{"formula": "SnW₂S₅Te", "sg": "Cm", "case": "two-dimensional (2D) nanosheet, 2L", "xc": "HISS", "remark": "doubtful", "ionization energy [eV]": 6.35}
{"formula": "Pd₂Ca₂Sr", "sg": "P4/mbm", "case": "(1 0 0) face, 15.8-Å-thick slab", "xc": "PBEsol", "density of states within about 0.2 eV of the Fermi level [states/eV per atom]": 0.352}
{"formula": "YSi2", "sg": "P6/mmm", "case": "Ru substituting for Si, 1 in 16", "xc": "r²SCAN", "lattice constant a [Å]": 4.061, "lattice constant c [Å]": 4.007, "mean distance from the doped site to its 3 nearest neighbours [Å]": 2.276, "change in volume per atom [%]": -0.261}
{"formula": "Au₂PdHf", "sg": "Pmmn", "case": "(0 0 1) face, 10.0-Å-thick slab", "xc": "HSE06", "calculated band gap [eV]": 0.00}
{"formula": "Au₆Mg", "sg": "P4/mmm", "xc": "PBEsol", "density of states within about 0.4 eV of the Fermi level [states/eV per atom]": 0.279}
{"formula": "NiCo", "sg": "P6̄m2", "case": "(112̄0) face, 3.7-Å-thick slab", "xc": "BEEF-vdW", "magnetic moment [μB per atom]": 1.28}
{"formula": "ordered In₀.₅Ga₀.₅Bi", "sg": "I4̄2d", "case": "(1 1 0) face, 9.2-Å-thick slab", "xc": "LDA", "remark": "doubtful: it includes the strain energy of another functional's geometry", "surface energy [J/m²]": 0.46}
{"formula": "CoRuLaB₂", "sg": "I4̄m2", "case": "(1 0 0) face, 11.3-Å-thick slab", "xc": "HISS+SOC", "work function [eV]": 4.04}
{"formula": "Ti₃SiO₈", "sg": "P2/m", "case": "neutral titanium-on-silicon antisite defect, 48-site supercell, all Δμ = 0 relative to the elemental phases", "xc": "MACE-MPA-0 (machine-learned potential)", "formation energy [eV]": -1.41}
{"formula": "Ga₂Sr₂BaSi₂", "sg": "Immm", "case": "(0 1 0) face, 12.1-Å-thick slab", "xc": "PBEsol", "work function [eV]": 3.35}
{"formula": "Tl2Pd3Se4", "sg": "Fmmm", "case": "(001) surface, 12.0 Å film", "xc": "PBEsol", "surface energy [J/m²]": 0.13}
{"formula": "A15 V₃Ge", "sg": "Pm3̄n", "case": "indium-for-vanadium substitution, 1 out of 24", "xc": "r²SCAN", "substitution energy [eV]": 1.39}
{"formula": "ordered Pt₃Si₀.₅Ge₀.₅", "sg": "I4̄2m", "xc": "PET-OMat-S (machine-learned potential)", "energy of mixing from Pt3Ge and Pt3Si in the I4/mcm structure [meV/atom]": 0.821}
{"formula": "PdPt3Te5Se3", "sg": "R3", "xc": "r²SCAN", "energy of mixing from PdPt3Se8 and PdPt3Te8 in the R-3 structure [meV/atom]": 5.437, "Poisson's ratio (Hill average)": 0.370, "longitudinal speed of sound in a polycrystal [km/s]": 3.740, "transverse speed of sound in a polycrystal [km/s]": 1.699, "elastic Debye temperature [K]": 201.2}
{"formula": "AuCaF₄", "sg": "I4/mcm", "case": "neutral calcium-on-gold antisite defect, 24-site supercell", "xc": "r²SCAN", "mean outward shift of the defect site's first shell of neighbours [Å]": 0.076, "largest shift of a host atom [Å]": 0.276}
{"formula": "Sr3In11", "sg": "C2/m", "case": "Tl substituting for In (10-fold site), 1 in 22", "xc": "PET-OMat-S (machine-learned potential)", "substitution energy [eV]": 0.12}
{"formula": "Co₆LiGe₆", "sg": "P3̄1m", "case": "gallium-for-germanium substitution (site 3 of 3), 1 out of 18", "xc": "PBEsol", "substitution energy [eV]": 0.25}
{"formula": "Ga₃InTeSe₃", "sg": "P3m1", "xc": "r²SCAN+D3(BJ)-ATM", "calculated widest gap near the Fermi level [eV]": 0.833, "calculated gap between filled and empty levels [eV]": 0.833}
{"formula": "SrHN", "sg": "Cmcm", "case": "(0 0 1) face, 10.8-Å-thick slab", "xc": "HISS", "ionization energy [eV]": 3.59}
{"formula": "SrSnSeS", "sg": "Cm", "xc": "HSE06", "density [g/cm³]": 4.642, "mean distance to the nearest neighbour [Å]": 2.781, "lattice constant a [Å]": 13.64, "lattice constant b [Å]": 6.067, "lattice constant c [Å]": 6.119, "β of the conventional cell [°]": 116.2}
{"formula": "Ru₂MoTi₃", "sg": "P4/mmm", "case": "(1 0 1) face, 11.6-Å-thick slab", "xc": "r²SCAN", "work function [eV]": 3.77}
{"formula": "Sr3In2As4", "sg": "C2/m", "xc": "PET-OMat-S (machine-learned potential)", "volume [Å³ per atom]": 31.1}
{"formula": "Lu₃Al₅O₁₂ garnet", "case": "hafnium-for-lutetium substitution, 1 out of 12", "xc": "HSE06", "remark": "doubtful: two programs disagree under PBEsol", "substitution energy [eV]": 2.55}
{"formula": "antimony oxysulfide (Sb₂OS₂)", "sg": "Cmc2₁", "case": "(1 1 0) face, 3.7-Å-thick slab", "xc": "vdW-DF-cx", "ionization energy [eV]": 5.58}